DFT results

* a-HfO2 (6.7 OH/nm²), reaction [C6H4N3]* + Hf(NMe2)4 → NMe2* + [C6H4N3]Hf(NMe2)3* (Hf(NMe2)4 = tetrakis(dimethylamido)hafnium) at a full inhibitor layer of benzotriazole (bound by benzotriazole + OH* → C6H4N3* + H2O; 4.2 per nm²), less one molecule per cell,, surface cell area 1.19 nm², p = 10 Pa: transition-state theory on HSE06-D3(BJ)//r2SCAN+rVV10 (remark: not checked against measurements; from a constrained structure, not a true saddle; one patch of a glass that a learned potential made; the top is only an upper limit; the top may be a constrained point on the way into the layer; the top of the way in, as none of the reaction's own was located; with estimated vibrations) lg(k/s⁻¹) for the reaction starting from the adsorbed state, 250 °C -4.1